Simulation summary

crystal	space group	case	method	remark	result
Ca₂Mn₂Ni₁₅ intermetallic	#166	-	r²SCAN	-	formation enthalpy -0.10 eV atom⁻¹
titanium iridium germanide (TiIrGe)	#62	(210) slab	r²SCAN	on (210), with the saddle 0.60 eV below the gas	r2SCAN H₂O(g) dissociative chemisorption barrier 0.00 eV
Mg4 Se15 Te1 Zn12	#8	-	r2SCANh	-	volume per atom 23.9 Å³/atom
scandium hafnium silicide (ScHfSi₂)	#38	ion: Si, by: vacancy, directions: 1	r2SCAN (on a learned potential's structures, which DFT didn't relax again where its forces were small, with any size correction from that potential's own relaxations)	-	migration energy for vacancy-mediated Si diffusion along the most favorable pathway 1.00 eV
scandium plutonium oxide (ScPuO₄)	#166	-	r²SCAN	-	largest atomic magnetic moment 2.81 Bohr magnetons; μ_0M 0.50 T; FM stabilisation energy against the most favourable competing order 3 meV per magnetic atom
lanthanum rhodium germanide (La₂RhGe₃)	#191	-	r²SCAN	-	formation enthalpy -0.97 eV atom⁻¹
Zn3BeTe4	I-42m	-	r2SCAN+rVV10	-	volume per atom 26.6 Å³/atom
silver bismuth niobium oxide (AgBi₅Nb₄O₁₈)	#8	-	HSE06	-	calculated direct band gap 3.74 eV; calculated band gap with SOC 3.27 eV
lutetium mercury oxide (Lu₂HgO₄)	#12	-	r²SCAN	-	formation enthalpy -2.85 eV atom⁻¹
hafnium tantalum carbide (HfTa₃C₂)	#156	-	r²SCAN	the magnetic order is undecided	magnetic moment per atom 0.05 μB per atom
barium tin oxide (Ba₃Sn₂O₇)	#139	-	r²SCAN	-	magnetic moment per atom 0.00 μB per atom
PdAg2S	Cmcm	(310) surface	r²SCAN	-	work function Φ 4.50 eV